Q: What does HSE give for the complex formed by lanthanum replacing hafnium and interstitial hydrogen in polar orthorhombic HfO$_{2}$ in Pca2$_{1}$ (charge -1, spin 1/2, about C1 symmetry, nucleus: O with 2 Hf at 2.00 to 2.03 Å and 1 La at 2.40 Å, 2.47 Å from the atom with the most spin) (remark: this charge is never the stable one; the electron may be partly the host's own)?
A: The isotropic ¹⁷O hyperfine coupling a is -8.90 MHz, the axial ¹⁷O hyperfine coupling b (A∥ = a + 2b) is -5.93 MHz, the quadrupole coupling eQVzz/h of ¹⁷O is 0.99 MHz, the field-gradient asymmetry η is 0.86, the net spin on the atom (in its Voronoi cell) is 0.036 electrons and the net s spin on the atom (in its PAW sphere) is 0.001 electrons.

Task: estimate the HSE result for the complex formed by nitrogen replacing oxygen and zirconium replacing aluminum in α-Al$_{2}$O$_{3}$ (charge +1, spin 1/2, about C1 symmetry, nucleus: O with 4 Al at 1.87 to 2.00 Å, 2.73 Å from the atom with the most spin).
Answer: isotropic ¹⁷O hyperfine coupling a -4.42 MHz, axial ¹⁷O hyperfine coupling b (A∥ = a + 2b) -3.38 MHz, quadrupole coupling eQVzz/h of ¹⁷O 2.29 MHz, field-gradient asymmetry η 0.43, net spin on the atom (in its Voronoi cell) 0.018 electrons and net s spin on the atom (in its PAW sphere) 0.001 electrons

Q: What does DD-PBE0 on HSE06 geometries give for C on O's site next to N on O's site in monoclinic ZrO2 in P21/c (charge +2, spin 1/2, on the O site with 3 Zr at a mean 2.09 Å and the O site with 3 Zr at a mean 2.09 Å, about C1 symmetry, nucleus: O with 4 Zr at 2.09 to 2.32 Å, 4.09 Å from the atom with the most spin)?
A: The isotropic ¹⁷O hyperfine coupling a is -7.80 MHz, the axial ¹⁷O hyperfine coupling b (A∥ = a + 2b) is -2.70 MHz, the quadrupole coupling eQVzz/h of ¹⁷O is 0.72 MHz and the net spin on the atom (in its Voronoi cell) is 0.020 electrons.